DFT results

Compound; Space group; Case; Theory; Density of states within about 0.2 eV of the Fermi level [states/eV per atom]
Ta2W2Mo(010) slab; Cm; 9.0 Å film; WC; 0.774